Task: estimate the r²SCAN result for a strontium substitutional on rubidium (Sr_Rb) in RbCu₂I₃ (space group Pnma) (site fraction 1/8).
Answer: substitution energy E_sub 1.31 eV

Task: estimate the HSE result for a zinc substitutional on gold (Zn_Au) (next to 6 Ag and 6 Au) in Au₇Ag₂ (space group P3̄1m) (site fraction 1/21) (remark: doubtful).
Answer: substitution energy E_sub -0.19 eV

Task: estimate the r2SCAN+rVV10 result for an iron substitutional on molybdenum (Fe_Mo) in TaMo₂ (space group I4/mmm) (site fraction 1/18).
Answer: substitution energy E_sub 1.18 eV

Q: What does HSE give for a selenium substitutional on oxygen (Se_O) in argutite (GeO₂) (site fraction 1/32)?
A: The substitution energy E_sub is 7.11 eV.

Q: What does rev-vdW-DF2 give for a lanthanum substitutional on yttrium (La_Y) (next to 3 S and 3 Se) in Y₈CSe₃S₄ (space group R3̄m) (site fraction 1/16) (remark: doubtful: it includes the strain energy of another functional's geometry)?
A: The substitution energy E_sub is 0.13 eV.

Task: estimate the r2SCAN+D3(BJ)-ATM result for a vanadium substitutional on gallium in beta-GaSe (site fraction 1/16) (remark: doubtful: it includes the strain energy of another functional's geometry).
Answer: substitution energy E_sub 0.95 eV

Task: estimate the PET-OMat-S (machine-learned potential) result for a gold substitutional on nickel (Au_Ni) (site 3 of 4) in Hf₂Ni₉Al (space group P4/mmm) (site fraction 1/36).
Answer: substitution energy E_sub 0.52 eV

Task: estimate the GGA-PBEsol result for a carbon substitutional on nitrogen (C_N) (site 5 of 7) in InGa₂Al₄N₇ (space group R3m) (site fraction 1/21).
Answer: substitution energy E_sub 3.59 eV